gas-phase DEA reaction LuI₃ + e⁻ → LuI₂ + I⁻; CCSD(T)//ωB97X-D3(BJ) (remark: not checked against measurements); reaction threshold energy from thermochemistry at 0 K: 0.78 eV
Si substituting for Al at the coincidence interface of Al3Sc(111) with Ti(0001), one solute atom per 0.87 nm², matched at 1:4 surface cells, rotated by 0°, Ti strained by -1.6% and -1.6%; PBEsol (remark: the same calculation in r2SCAN missed its lab check; an idealized interface, with no sites tried inside the Ti; a lower structure may exist; a lower, rearranged form isn't counted; the conductor would break within itself first); Δ(2γ_int) per solute atom in the Rice-Wang model, solute on the Al₃Sc fracture surface (negative = embrittling): -0.04 eV
AlN(0001) with a full mixed monolayer on the first-layer Al atoms (75% OH, 25% H₂O), band of the scissor of OH2 bonded to Al (the higher in wavenumber of 2 such; one mode per cell), A_cell = 1.0 nm²; rev-vdW-DF2 (remark: the slab has an unscreened polarization field); harm. freq.: 1548 cm-1
bare TiN(100), surface Ti atom (bonded to H and 5 N; 0.1 Å above the adsorbate-free surface's top heavy atom) beside reacted EtCOOH (split into C3H5O2 (on Ti) and H (on Ti)), coverage 0.86 per nm²; r2SCAN ΔSCF on r2SCAN+rVV10 geometries (remark: its lab check passed, but had no case like this; its calibration, in a metal, may not carry over; other products may be lower); Ti 2p3/2 binding energy (referenced to the Fermi level, calibrated to one measured line): 455.03 eV
Ru(C2H5)Cp(CO)2 adsorbed on Ru(0001) precovered with 10.1 O per nm², lateral cell area: 1.59 nm²; rev-vdW-DF2; net Bader charge of the adsorbate: 0.10 e; adsorbate-induced work function change: -1.20 eV; highest-frequency harmonic mode of the adsorbate: 3172 cm-1
am-InGaZnO₄, O atom (bonded to 2 Ga and 1 Zn; 3.84 Å from the defect) at an O vacancy (charge +2; the missing O was bonded to 1 In, 2 Ga and 1 Zn; nearest metals Ga at 2.2 Å, Ga at 2.2 Å, In at 2.3 Å, Zn at 2.7 Å and In at 3.3 Å); LAK on r2SCAN geometries (remark: such values missed their lab check; a learned potential made the glass); ¹⁷O NMR quadrupolar coupling parameter C_Q: 5.05 MHz
single titanium atom on free-standing graphene with a C monovacancy under a 2% biaxial tensile strain, at the site where it adsorbs; r2SCAN+rVV10 (remark: this method missed its lab check); out-of-plane distance from the center plane of the sheet: 1.20 Å
anatase TiO2 with 2 Er for Ti and 1 O vacancy in 12 formula units, lowest arrangement found, stress-free, space group P1, the ideal anatase cell's axes a ≤ b; PBEsol (remark: not checked against measurements; the cell is polar, so this may be a frozen ferroelectric's response; includes local shifts around the defects); P_ion (formal charges): 1.9 μC/cm2
In-Ga-Zn oxide (amorphous, 1:3:6 metal atomic ratio), Zn atom (bonded to 5 O; 3.78 Å from the defect) at an O vacancy (charge +2; the missing O was bonded to 1 In, 2 Ga and 1 Zn; nearest metals Zn at 2.3 Å, In at 2.6 Å, Ga at 2.8 Å, Ga at 2.9 Å and Ga at 3.1 Å); HSE06 on r2SCAN geometries (remark: such values missed their lab check; a learned potential made the glass); ⁶⁷Zn C_Q: 26.2 MHz
clean alpha-Al₂O₃ (0001), ordered monolayer of the phosphonic acid C12H24F3O3P (R-PO(OH)2 → RPO3H* + H*, R = 12,12,12-trifluorododecyl, H* on a surface anion), surface density 2.56 molecules per nm², 1 in each cell; optB88-vdW on rev-vdW-DF2 geometries (remark: not checked against measurements; protons moved, so the layer isn't quite the equation's product; includes a rearrangement of the surface); reaction energy per molecule relative to the uncoated surface and gas-phase molecules (negative = favorable): -5.72 eV
amorphous indium zinc oxide with an atomic In:Zn ratio of 2:1, O atom (bonded to 3 In and 1 Zn at 1.92 to 2.23 Å), quenched sample no. 2, free of defects; LAK on r2SCAN geometries (remark: such values missed their lab check; a learned potential made the glass); ¹⁷O NMR quadrupolar coupling parameter C_Q: -1.80 MHz
the reaction SiBr* → Br* + Si* on Si-terminated Mo3Si(110); RPBE//rev-vdW-DF2 (remark: the saddle is mainly another motion than the bond's breaking); activation energy from the adsorbed reactant: 0.42 eV
IrOI + I channel of gas-phase IrOI₂ dissociation; ωB97M-V//ωB97X-D3(BJ) (remark: not checked against measurements; includes a large, rough spin-orbit shift; a ground state's spin is unsure; spin-contaminated); BDE(0 K): 2.13 eV
the gas-phase reaction NiI2 + H2 → NiHI + HI; ωB97M(2)//PBE0-D3(BJ) (remark: not checked against measurements); ΔH_rxn at 298 K: 165.7 kJ/mol
clean C54-TiSi₂(001), aniline adsorbed, slab cell with a surface area of 1.57 nm²; RPBE//r2SCAN+rVV10 (remark: not checked against measurements; includes a rearrangement of the surface; the slab has a lower form); non-dissociative adsorption energy (negative if bound): -0.14 eV
freestanding (011)-oriented HfO₂ thin film 8 cation layers thick, cut from the ferroelectric orthorhombic Pca2_1 phase, top and bottom surfaces each with 3 adsorbed HCl per 37 Å² cell, polar direction c; r2SCAN+rVV10 (remark: not checked against measurements); ΔE_bulk of the parent phase relative to the m-phase (P21/c): 44.8 meV per cation
monoclinic (P21/c) Hf0.5Zr0.5O2 with Ca on 3.12% of the cation sites and compensating vacancies on 1.56% of the O sites, clamped to the polar phase's (111) plane at +3% biaxial strain, in its own lowest orientation, one quasi-random Zr16Hf15CaO63 cell; r2SCAN+rVV10; Ca effective coordination number: 5.9; average first-shell bond length of Ca: 2.288 Å; Hf effective coordination number: 6.6; average first-shell bond length of Hf: 2.128 Å; Zr effective coordination number: 6.6; average first-shell bond length of Zr: 2.141 Å
gas-phase reaction AgCl(PH3) → AgCl + PH3; ωB97M(2)//PBE0-D3(BJ) (remark: not checked against measurements); enthalpy of bond dissociation at 298 K: 134.6 kJ/mol
In-Ga-Zn oxide (amorphous, 1:1:4 metal atomic ratio), Zn atom (bonded to 4 O and 1 H; to 4 O without the defect; 2.04 Å from the defect) at an O vacancy holding one H (charge -1; as H on metal; the missing O was bonded to 1 In and 3 Zn; nearest metals Ga at 1.5 Å, In at 1.8 Å, Zn at 2.5 Å, Zn at 2.6 Å and Zn at 3.3 Å); LAK on r2SCAN geometries (remark: such values missed their lab check; a learned potential made the glass; metals trap two of the electrons, and in HSE06 such forms are almost never as stable as charge +1); ⁶⁷Zn C_Q: 19.7 MHz
perovskite LaYbO3, stress-free, space group Pnma; r2SCAN+rVV10 (remark: not checked against measurements; 4f levels left out); relative contribution of O orbitals to the VB edge: 0.81; relative contribution of Yb orbitals to the VB edge: 0.14; relative contribution of La orbitals to the VB edge: 0.05; CBM La fraction: 0.67; CBM Yb fraction: 0.31
reaction of [Zr(OH)₄(H₂O)₂] with NO₃⁻ and H⁺ in water to give [Zr(NO₃)(OH)₃(H₂O)₂] and H₂O, ligand, in any protonation state: nitrate; ωB97M-V/SMD//B3LYP-D4 with no outer waters and a literature proton hydration energy (remark: not checked against measurements, and ωB97M-V/SMD's mean absolute error on binding constants is 8.1 log units); log K value for the reaction at 25 °C: 3.5; Δ_rG° at 25 °C: -20.0 kJ/mol
an isolated pair of neutral Co and Xe atoms, lowest electronic state found, head-on collision, by centre-of-mass energy; scalar-relativistic MP2 (remark: not checked against measurements; less sure, as one determinant describes the pair poorly); distance of closest approach at 1 eV: 2.075 Å
an O vacancy with added N near the interface of amorphous SiO2 on amorphous InGaZnO4, 1.2 Å into the amorphous InGaZnO4 from interface 2; HSE06 (remark: one site in one model; includes a wider rearrangement of the stack; a lower structure may be missing; not checked against measurements); reaction energy of passivation with N₂ as the atomic reservoir, E_F at midgap of amorphous InGaZnO₄ (negative if exothermic): 2.87 eV; passivation reaction energy with NH₃ as source and 3/2 H₂ as by-product, E_F at mid-gap of amorphous InGaZnO₄ (negative if exothermic): 3.98 eV
In-Ga-Zn oxide (amorphous, 5:1:6 metal atomic ratio), O atom (bonded to 2 In and 1 Zn; 2.69 Å from the defect) at an O vacancy holding one H (charge -1; as H on metal; the missing O was bonded to 1 In, 1 Ga and 1 Zn; nearest metals Ga at 1.8 Å, Zn at 2.1 Å, In at 2.7 Å, In at 3.0 Å and Zn at 3.0 Å); LAK on r2SCAN geometries (remark: such values missed their lab check; a learned potential made the glass; it may ionize in a larger cell; metals trap two of the electrons, and in HSE06 such forms are almost never as stable as charge +1; includes a lasting rearrangement of the glass); ¹⁷O NMR quadrupolar coupling parameter C_Q: 4.88 MHz
adsorbed AlCl₃ on an unsupported WS₂ monolayer, molecular adsorbate, areal density 0.72 nm⁻²; r2SCAN+rVV10; deformation energy of the substrate: 0.02 eV; adsorbate deformation energy: 0.28 eV; ΔE_int of the deformed adsorbate and slab: -1.02 eV; nonlocal vdW term of the adsorption energy: -0.36 eV; ΔZPVE upon adsorption: 0.02 eV; largest harmonic wavenumber of the adsorbed species: 573 cm-1
monoclinic ZrO₂(-111) hydroxylated to 4.5 bridged OH groups/nm², adsorbed product of the step O-H* + MoO2Cl2 → O-MoO2Cl* + HCl, θ = 0.75 nm⁻²; r2SCAN on r2SCAN+rVV10 geometries (remark: the product may have lower forms); E_vac(with adsorbate) − E_vac(without adsorbate): 0.57 eV
S substituting for Co at the Σ3 (112)[1-10] symmetric tilt grain boundary in fluorite CoSi2, substituting for Co 3.2 Å from the boundary plane, one solute atom per 1.04 nm²; r2SCAN (remark: not checked against measurements); E_seg relative to a substitutional site in bulk CoSi₂ (negative if bound): 0.72 eV
the reaction SiH3OH* → SiH2OH* + H* on Mo(321); RPBE//rev-vdW-DF2 (remark: not checked against measurements); reaction energy at infinite separation of the adsorbed species: -1.04 eV
amorphous SiO₂ surface at a coverage of 4.1 Si-CH₃ groups per nm², C atom (in C2H4O; bonded to 3 H and C) of reacted MeCHO (turned into C3H7O (with CH3 from the slab, on Si)), θ = 0.69 nm⁻²; r2SCAN ΔSCF on r2SCAN+rVV10 geometries (remark: not checked against measurements; one small patch, and a learned potential made the glass; other products may be lower); core-level C 1s binding-energy shift (relative to C bonded to 3 H and C in gaseous MeCHO): -1.87 eV; initial-state part of the C 1s shift (relative to C bonded to 3 H and C in gaseous MeCHO): -0.93 eV; final-state (screening) part of the C 1s shift (relative to C bonded to 3 H and C in gaseous MeCHO): -0.94 eV
gas-phase dissociative electron attachment e⁻ + IrCp(CO) → IrCp⁻ + CO; r2SCAN-D4//ωB97X-D3(BJ) (remark: not checked against measurements; a ground state's spin is unsure); reaction threshold energy from thermochemistry at 0 K: 2.11 eV
bare Cu(111), reaction Zr(NMe2)4 → Zr(NMe2)3* + NMe2* (Zr(NMe2)4 = tetrakis(dimethylamido)zirconium) at a full inhibitor layer of acetic acid (bound by AcOH → C2H3O2* + ½ H2; 6.7 per nm²), 1.48 nm² cell, gas at 10 Pa; transition-state theory on r2SCAN+rVV10 (remark: not checked against measurements; an unconfirmed saddle; the inhibitors move aside, over an unknown barrier; with estimated vibrations); log10 of the prefactor of the reaction from the adsorbed state in s⁻¹ at 250 °C: 9.2; log10 of the rate constant from the adsorbed state in s⁻¹ at 250 °C: -3.5
molecular H₂ trapped interstitially in an amorphous In/Ga/Zn oxide, In:Ga:Zn = 1:1:2, void-adjacent sites (mean), Fermi energy at the CB minimum, w.r.t. H₂ gas; DD-PBE0 (remark: a learned potential made the glass; not checked against measurements); formation energy of intact H₂ in charge state 0: 0.20 eV